HSE06 on r2SCAN geometries predicts that an O atom (bonded to 2 In and 1 Ga at 1.84 to 2.28 Å) in a-InGaO (In:Ga = 1:2) (defect-free, quenched sample 6) (remark: such values missed their lab check; a learned potential made the glass) has a quadrupole coupling C_Q of ¹⁷O of 5.10 MHz.